Formula, Symmetry, System, Method, Remark, "295 K Hall concentration (unsigned, from the mean Hall coefficient) [×10²² cm⁻³]", Hall mobility μ_H at 295 K per nanometer of mean free path [cm² V⁻¹ s⁻¹]
NiAs-type SnCu, #194, r2SCAN structure, HSE06 + Boltzmann transport with a constant mean free path, the same calculation in r2SCAN missed its lab check, 10.7, 0.643
Zn2La, #74, "r2SCAN structure, axes a < c < b", LAK + Boltzmann transport with a constant mean free path, the same calculation in r2SCAN missed its lab check, 7.21, 0.617
fluorite-type lanthanum dihydride, #225, r2SCAN structure, r2SCAN + SOC + Boltzmann transport with a constant mean free path, the same calculation in r2SCAN missed its lab check, 44.0, 0.0817
K2Cs, #194, r2SCAN structure, HSE06 + Boltzmann transport with a constant mean free path, the same calculation in r2SCAN missed its lab check, 1.36, 1.23
GaTa4Se8, F-43m, r2SCAN structure, LAK + Boltzmann transport with a constant mean free path, the same calculation in r2SCAN missed its lab check, 0.530, 2.48
β-Pd3Nb, -, "r2SCAN structure, axes c < a < b", LAK + Boltzmann transport with a constant mean free path, the same calculation in r2SCAN missed its lab check; so anisotropic that a polycrystal's value can lie far from the mean, 3.74, 0.847
TlSr, #221, r2SCAN structure, r2SCAN + SOC + Boltzmann transport with a constant mean free path, the same calculation in r2SCAN missed its lab check, 42.8, 0.0962
MnP-type rhodium germanide, -, "r2SCAN structure, axes b < a < c", r2SCAN + Boltzmann transport with a constant mean free path, this method missed its lab check; so anisotropic that a polycrystal's value can lie far from the mean, 2.62, 1.70